| formula | space group | case | functional | remark | result |
|---|---|---|---|---|---|
| AgAu3In5 | I-4m2, tetragonal | - | PET-OMat-S (machine-learned potential) | - | single-crystal elastic constant C44 11.76 GPa; Poisson's ratio from the Hill-averaged bulk and shear moduli 0.385; longitudinal sound velocity vl (polycrystalline) 2.708 km s⁻¹; aggregate shear-wave velocity VS 1.173 km s⁻¹; Debye temperature (elastic) 136.6 K |
| LaScAu4In2 | R-3m | Cd substituting for Au (14-fold site), 1 in 16 | mBEEF | - | density of states N(E) averaged over approximately EF ± 0.4 eV 0.423 states/eV per atom |
| AuInPd2Sn2 | - | film, in (10-10) orientation,, ~12 Å thick, indexed on the ordered crystal's axes, outermost Sn replaced by Cu | hybrid DFT (HSE06) | - | calculated band gap Eg 0.0 eV |
| BaZn2Sb2 | Pnma | - | r²SCAN+D3(BJ) | - | enthalpy of formation -0.7 eV/atom |
| V4AlS8 | F-43m | Br substituting for S (4-fold site), 1 in 16 | BLYP | doubtful: it includes the strain energy of another functional's geometry | substitutional energy -0.5 eV |
| MgZnAgF5 | Cmc21 | - | hybrid DFT (HSE06) | - | enthalpy of formation -2.6 eV/atom |
| MoS4Ti | P-6m2, hexagonal | Nb substitutional on Ti (NbTi), 25% Nb substitution | r²SCAN+D3(BJ) | doubtful: the average over energy may be far from the value at the Fermi level itself, and can even change the other way | density of states N(E) averaged over approximately EF ± 0.4 eV 0.316 states/eV per atom |
| ZrGeO4 | C2/c | - | hybrid DFT (HSE06) | - | calculated maximum gap around the Fermi energy 5.768 eV; calculated energy gap between occupied and unoccupied states 5.768 eV |
| HfN4NbZr2 | R-3m, rhombohedral | - | hybrid DFT (HSE06) | - | density of states N(E) averaged over approximately EF ± 0.4 eV 0.299 states/eV per atom |
| LaNi2ScSn2 | C2/m, monoclinic | neutral missing Sc atom (VSc), relative to the pure elements, supercell of 24 atoms | SevenNet-l3i5 (machine-learned potential) | - | E_f 2.5 eV |
| Ga3Ir2Pd | P4/mmm, tetragonal | (110) surface plane, 6.2-Å-thick slab | DFT (r2SCAN) | - | surface energy 1.5 J m-2 |
| ordered MgSe0.5Te0.5 | P4/mmm, tetragonal | - | DFT (PBEsol) | without LO-TO splitting | highest-frequency Γ mode without LO–TO splitting 245 cm-1 |